Calculated properties

Ag atom inserted into amorphous InGaZnO4, total cell charge +1, mean over cells of the lowest-energy site / r2SCAN (remark: this method missed its lab check; a learned potential made the glass) / distance from Ag to its nearest atom: 2.23 Å
the reaction MoF5* → MoF4* + F* on Si-terminated tetragonal MoSi2(112) precovered with 6.5 Cl per nm², 1.24 nm² cell / rev-vdW-DF2 (remark: the surface itself rearranges; the layer rearranges into a higher form than its reference, and a lower one may exist; may include a further rebuilding of the surface) / Mo-F distance in the transition state (breaking bond): 2.60 Å / magnitude of the transition state's imaginary frequency (rigid slab): 32 cm-1 / net Bader charge on the adsorbate in the transition state: -1.87 e / zero-point correction to the forward barrier: 0.01 eV
GaP, substitutional hafnium on the gallium site, charge 0, spin 1/2, about D2 symmetry, nucleus: P with 4 Ga at 2.35 to 2.36 Å, 5.99 Å from the atom with the most spin, mean of 4 alike / DD-PBE0 on HSE06 geometries (remark: the isotropic part lacks core polarization) / isotropic ³¹P hyperfine coupling a: 15.0 MHz / axial ³¹P hyperfine coupling b (A∥ = a + 2b): 1.65 MHz
cubic Y2O3 (Ia-3), Ca on Y's site next to Zr on Y's site, charge -1, spin 1/2, on the Y site with 6 O at a mean 2.28 Å and the Y site with 6 O at a mean 2.28 Å, about C1 symmetry, nucleus: Ca with 6 O at 2.35 to 2.44 Å, part of the defect, 3.57 Å from the atom with the most spin / r2SCAN on HSE06 geometries (remark: the isotropic part lacks core polarization) / isotropic ⁴³Ca hyperfine coupling a: -0.51 MHz / axial ⁴³Ca hyperfine coupling b (A∥ = a + 2b): -0.04 MHz
hydroxylated monoclinic HfO2(-111) surface (2.3 terminal OH/nm², 2.3 bridging OH/nm²), C atom (in C8H20N2OTa; bonded to 3 H and C; C-C 1.53 Å; one of 3 alike) of the adsorbed product of the step O-Ta(NtBu)(NEt2)2* + H2O → O-Ta(NtBu)(NEt2)(OH)* + HNEt2 (earlier: Ta(NtBu)(NEt2)3 binds at O-H and loses NEt2 as HNEt2), surface coverage 0.76 nm⁻² / r2SCAN+rVV10 (remark: the product may have lower forms) / bond length C-H: 1.09 Å / height above the adsorbate-free surface's top heavy atom: 2.6 Å
RhSi (Pnma), C bound to the Si vacancy, C in 5-fold Rh coordination / r2SCAN / vibrational energy ħω of C in the fixed host (lowest of three modes): 36 meV / vibrational energy ħω of C in the fixed host (middle of three modes): 40 meV / vibrational energy ħω of C in the fixed host (highest of three modes): 51 meV
amorphous In-Ga-Zn oxide (In:Ga:Zn = 1:4:1), O atom (bonded to 1 In, 2 Ga and 1 Zn; to 1 In and 2 Ga without the defect; 2.96 Å from the defect) at an O vacancy holding one H (charge +1; as H on metal; the missing O was bonded to 2 Ga and 1 Zn; nearest metals Zn at 1.6 Å, Ga at 1.7 Å, Ga at 3.1 Å, Ga at 3.1 Å and Ga at 3.3 Å) / r2SCAN (remark: such values missed their lab check; a learned potential made the glass) / quadrupole coupling C_Q of ¹⁷O: 4.65 MHz / field-gradient asymmetry η: 0.11
monoclinic ZrO2, substitutional hafnium on the zirconium site paired with substitutional calcium on the zirconium site, charge state -2 / r2SCAN (remark: such values missed their lab check, which had only other elements) / initial-state Zr 3d binding-energy shift from the perfect crystal (one atom 3.1 Å from the defect's centre): -0.53 eV / initial-state Zr 3d binding-energy shift from the perfect crystal (one atom 4.3 Å from the defect's centre): -0.48 eV
B-doped β-Ga2O3 (C2/m, 1.67% of Ga sites substituted, 6.3×10²⁰ cm⁻³), dopants neutral and periodically repeated, 4-fold coordinated by O, cell held at the undoped r2SCAN lattice, Wyckoff site symmetry m / r2SCAN (remark: not checked against measurements; another form is close in energy, and other methods may prefer it) / lattice strain along a if the cell were freed: 0.184 % / lattice strain along b if the cell were freed: -0.451 % / lattice strain normal to a and b if the cell were freed: -0.116 % / linear lattice strain per dopant density: -2.01 Å³ / calculated change in the band gap from the dopants' lattice strain alone: 0.027 eV
Si2N2O (Cmc21), C on N's site next to C on N's site, charge 0, spin 1, about C1 symmetry, nucleus: O with 2 Si at 1.62 Å, 2.77 Å from the atom with the most spin / DD-PBE0 on HSE06 geometries / isotropic ¹⁷O hyperfine coupling a: -13.1 MHz / axial ¹⁷O hyperfine coupling b (A∥ = a + 2b): 1.16 MHz / quadrupole coupling eQVzz/h of ¹⁷O: -5.09 MHz / net spin on the atom (in its Voronoi cell): 0.029 electrons
the reaction Ru(acac)2(CO)2* → Ru(acac)2(CO)* + CO* on Ru(10-15) precovered with 5.9 CO per nm², 1.69 nm² cell, acac: acetylacetonate / harmonic transition-state theory on RPBE//rev-vdW-DF2 (remark: any barrier to entering the layer is left out; may be too fast, as any rise to the separated fragments isn't counted) / log10 of the reaction probability per collision from the gas (300 °C, if the layer doesn't block it): -28.5
bare Si(111), with adatoms and rest atoms (2×2), surface Si atom (bonded to 4 Si; 2.1 Å below the adsorbate-free surface's top heavy atom; one of 2 alike) beside reacted HF (split into F (on Si) and H (on Si)), surface coverage 0.65 nm⁻² / HSE06 ΔSCF on r2SCAN+rVV10 geometries (remark: the real surface's full reconstruction is left out; other products may be lower) / core-level Si 2p3/2 binding energy (from the vacuum level of the adsorbate-free surface, calibrated to one measured line): 103.93 eV / core-level Si 2p3/2 binding-energy shift (relative to the substrate's own line): -0.18 eV
1.5% biaxially compressed SiO2/Si(001), O atom (bonded to 2 Si at 1.59 Å with an angle of 164°; 5.7 Å from the defect's centre; 5.9 Å into the amorphous SiO2 from the other interface) at interstitial H (charge +1; 4.8 Å into the amorphous SiO2 from the interface) in a stack / HSE06 (remark: one small model of the interface) / intrinsic-atomic-orbital (IAO) charge of O (ground state): -0.93 e
the reaction HCOOH* → HCO* + OH* on Rh(211) precovered with 1.7 (EtCp) per nm², 1.78 nm² cell / harmonic transition-state theory on rev-vdW-DF2 (remark: this method missed its lab check on clean surfaces' barriers; any barrier to entering the layer is left out) / log10 of the reaction probability per collision from the gas (300 °C, if the layer doesn't block it): -0.7
MoC (P-6m2), tantalum diffusing by the vacancy mechanism, Mo-site substitutional–vacancy pair, vacancy also on the Mo site / r2SCAN (remark: this method missed its lab check) / activation energy of diffusion at a fixed vacancy concentration: 2.82 eV
amorphous gallium zinc oxide with an atomic Ga:Zn ratio of 1:1, O atom (bonded to 1 Ga and 2 Zn; 3.98 Å from the defect) at an O vacancy (charge +2; the missing O was bonded to 2 Ga and 1 Zn; nearest metals Ga at 1.8 Å, Zn at 2.5 Å, Ga at 2.6 Å, Ga at 2.7 Å and Ga at 3.4 Å) / HSE06 on r2SCAN geometries (remark: such values missed their lab check; a learned potential made the glass; includes a lasting rearrangement of the glass) / quadrupole coupling C_Q of ¹⁷O: -4.72 MHz